Computed values

## Bi1 P1 Ti2 (#194), (11-20) slab, slab thickness = 3.6 Å
vdW-DF2 results
DOS within ~0.2 eV of EF: 0.835 states/eV per atom

## FeIr2Rh (Pmm2), (110) surface, 4.3 Å film
DFT (PBEsol) results
remark: not the ground state
DOS within ~0.2 eV of EF: 1.321 states/eV per atom
near-EF spin polarization: 3.37 %
maximum local spin moment: 2.840 μ_B